Simulation summary

YLaSeS (R3m), Vac_Se^0, relative to the pure elements, supercell of 28 atoms | MS-PBEl (remark: doubtful: it includes the strain energy of another functional's geometry) | E_f 4.14 eV
AuRh2Zr2 (P4/mbm), (100) surface plane, slab thickness = 3.7 Å | r2SCAN | average nearest-neighbor distance ⟨d_NN⟩ 2.650 Å | slab thickness d between the centres of the outermost atoms 2.254 Å | shortest interatomic distance 2.584 Å
beta-Al9Mn3Si, vanadium incorporated on the Mn sublattice, 1-in-6 replacement | AM05 (remark: doubtful: it includes the strain energy of another functional's geometry) | energy of substitution 0.40 eV
MnCaAsH (P4/nmm), (100) surface plane, slab thickness = 7.6 Å | HSE06 (remark: doubtful: it includes the strain energy of another functional's geometry) | specific surface energy 0.93 J/m^2